Computed values

crystal & symmetry & case & functional & result \\
\hline
tetragonal Pt$_3$V$_2$ & I4/mmm, tetragonal & - & BEEF-vdW & near-Fermi-level density of states (DOS, window half-width ≈ 0.2 eV) 0.751 states/eV per atom \\
CoGe2 & C2/m & +2% biaxial strain in the (001) plane & HISS & near-Fermi-level density of states (DOS, window half-width ≈ 0.2 eV) 0.337 states/eV per atom \\
tetragonal InRh$_2$Pu$_2$ & P4/mbm, tetragonal & uniaxially strained by +2.4% along [100] & HISS & near-Fermi-level density of states (DOS, window half-width ≈ 0.2 eV) 0.415 states/eV per atom; spin polarisation near the Fermi level 18.71 %; largest atomic spin magnetic moment 4.729 Bohr magnetons \\
orthorhombic PdVTa$_4$ & Amm2, orthorhombic & uniaxially strained by +1% along [100] & DFT-PBEsol & near-Fermi-level density of states (DOS, window half-width ≈ 0.2 eV) 0.917 states/eV per atom; energy relative to the unstrained structure 0.715 meV atom⁻¹; tension-positive uniaxial stress 1.477 GPa \\
tetragonal RhV & P4/mmm, tetragonal & at a pressure of 12 GPa & DFT-PBEsol & near-Fermi-level density of states (DOS, window half-width ≈ 0.2 eV) 1.018 states/eV per atom; average band velocity magnitude at E$_F$ 4.683 10⁵ m/s \\
SrAuSn3 & I4mm & - & WC & near-Fermi-level density of states (DOS, window half-width ≈ 0.2 eV) 0.321 states/eV per atom \\
rhombohedral InGeP & R3m, rhombohedral & - & DFT-PBEsol & near-Fermi-level density of states (DOS, window half-width ≈ 0.2 eV) 0.295 states/eV per atom; average band velocity magnitude at E$_F$ 8.800 10⁵ m/s; E − E(P63mc) 13.63 meV atom⁻¹ \\
In5AsSb4 & R-3m & at 6 GPa & vdW-DF2 & near-Fermi-level density of states (DOS, window half-width ≈ 0.2 eV) 0.598 states/eV per atom \\
cubic Nb$_6$GaSn & No. 200 & - & DFT-r2SCAN & near-Fermi-level density of states (DOS, window half-width ≈ 0.2 eV) 1.457 states/eV per atom \\
1T-palladium ditelluride & - & -3% equibiaxial strain in (10-10) & r2SCAN+SOC & near-Fermi-level density of states (DOS, window half-width ≈ 0.2 eV) 0.468 states/eV per atom; average band velocity magnitude at E$_F$ 6.383 10⁵ m/s; mean in-plane stress (negative in compression) -2.629 GPa \\
Rh2Ag & P-3m1 & on the lattice of Rh2Pd & DFT-PBEsol & near-Fermi-level density of states (DOS, window half-width ≈ 0.2 eV) 1.112 states/eV per atom; average band velocity magnitude at E$_F$ 3.880 10⁵ m/s \\
Ni3Pd3Ga2 & Pmmm & - & DFT (LDA) & near-Fermi-level density of states (DOS, window half-width ≈ 0.2 eV) 1.075 states/eV per atom; spin polarisation near the Fermi level -19.11 %; largest atomic spin magnetic moment 0.238 Bohr magnetons \\
tetragonal Cd$_2$Zn$_4$NiTi & P4/mmm, tetragonal & - & DFT (LDA) & near-Fermi-level density of states (DOS, window half-width ≈ 0.2 eV) 0.408 states/eV per atom \\
monoclinic TaMgO$_2$ & C2/m, monoclinic & - & vdW-DF-C09 & near-Fermi-level density of states (DOS, window half-width ≈ 0.2 eV) 0.211 states/eV per atom; average band velocity magnitude at E$_F$ 6.824 10⁵ m/s \\
hexagonal Ni$_7$Pt & P-6m2, hexagonal & +2.4% equibiaxial strain in (0001) & MS-B86bl & near-Fermi-level density of states (DOS, window half-width ≈ 0.2 eV) 0.928 states/eV per atom; spin polarisation near the Fermi level -64.28 %; largest atomic spin magnetic moment 0.814 Bohr magnetons \\
orthorhombic GeSiC$_3$ & Imm2, orthorhombic & at a pressure of 5 GPa & DFT-PBEsol & near-Fermi-level density of states (DOS, window half-width ≈ 0.2 eV) 0.078 states/eV per atom \\